YIn11N12 (Cm); DD-RSH-CAM with spin-orbit coupling; calculated band gap: 1.06 eV
AlB3O6 (Pnma); DFT (r2SCAN); cell volume per atom: 10.8 A^3/atom
Mg3H4O (Cmcm); hybrid DFT (HSE06); calculated Eg^dir: 5.45 eV
CsRbIr2Ta2O12 (Imm2, #44); DFT (r2SCAN); density: 6.98 g/cm3; E_hull (compound itself excluded from the hull): 16 meV/atom; cohesive energy: 5.56 eV per atom
Sr2Ga2O5 (100) (Pbca, #61); DFT (r2SCAN); VBM depth below vacuum: 4.87 eV
ZnAl2SnSb4 (I-42m, #121), temperature: 600, bands: hse06, carriers: holes, doping: 19; AMSET without the carriers' screening of phonons (r2SCAN's bands fitted to HSE06's, with spin-orbit coupling); μh (AMSET, 600 K): 239 cm2/V·s; hole drift mobility along the second-best axis at T = 600 K from AMSET: 242 cm2/V·s; Fröhlich scattering fraction for holes in the impurity-free crystal at 600 K: 80 %; intrinsic hole–polar-phonon scattering rate at 600 K: 15.7 per ps; hole drift mobility μ computed using AMSET at a carrier density of 10¹⁹ cm⁻³ and 600 K: 144 cm2/V·s; electrical conductivity σ computed with AMSET for 10¹⁹ cm⁻³ hole doping at 600 K: 230 S/cm
Li3TaSb8O16 (C222, #21); r2SCAN+rVV10; density: 5.74 g/cm3; E_hull (compound itself excluded from the hull): 23 meV/atom; cohesive energy: 4.69 eV per atom
ZnAlAsSe (R3m), temperature: 300, grain: 20, mass of: Zn, mass: 9.0; Boltzmann equation in r2SCAN+rVV10, with Zn's mass set to 9; direction-averaged κL (20 nm grains, 300 K, r²SCAN phonon BTE, one element's mass changed): 6.93 W/m-K
Ag2CdSiTe4 (I-4, #82); HSE06+D3; cell volume per atom: 30.0 A^3/atom
Cs2BaSe2O6 (R-3m), temperature: 300; Boltzmann equation in PET-MAD, on a structure that the potential relaxed and DFT didn't; average phonon broadening relative to mode frequency at 300 K from the BTE with a machine-learning force field: 18.80 %
Cs2GeTe3 (C2/m, #12); hybrid DFT (HSE06); magnetization M: 0.00 μB/atom
Sc3As2Se (Immm, #71); G₀W₀@r2SCAN; τe at 2 eV (G₀W₀): 3.8 fs; inelastic mean free path of electrons at 2 eV from one-shot GW: 0.8 nm; inelastic mean free path of electrons at 5 eV from one-shot GW: 0.7 nm; quasihole lifetime at 2 eV from one-shot GW: 16.4 fs; G0W0 hole inelastic mean free path at 2 eV: 6.7 nm
Mo5GeB2 (I4/mcm); DFT (r2SCAN); r2SCAN resistivity of a square wire of width 8 nm at 300 K: 45.6 μΩ·cm
InBr3 (R-3m, #166), temperature: 300; Boltzmann equation in r2SCAN; orientation-averaged phonon thermal conductivity at 300 K from r²SCAN Boltzmann transport calculations: 0.72 W/m-K; smallest eigenvalue of the κL tensor at 300 K (r2SCAN-BTE): 0.44 W/m-K; lattice thermal conductivity anisotropy ratio κ_max/κ_min at 300 K (BTE, r2SCAN): 1.97; mean relative phonon linewidth at 300 K (r2SCAN): 3.4 %; r2SCAN coherence fraction κC/(κP + κC) at 300 K: 26 %
Ir2Sb3 (P6_3/mmc, #194); DFT (PBEsol); magnetization M: 0.00 μB/atom
Cs6Sn2O7 (011) (P2_1/c, #14); DFT (r2SCAN); surface formation energy: 0.37 J/m²